Calculated properties

Formula	Symmetry	System	Theory	Result
trigonal ordered In$_{0.75}$Ga$_{0.25}$Se	P3m1	-1% biaxial strain in the (0001) plane	HSE06@PBE	computed lowest direct bandgap 1.140 eV
orthorhombic Th$_3$Tl$_5$	Cmcm	-	DFT (PBEsol)	DOS within ~0.4 eV of E$_F$ 0.616 states/eV per atom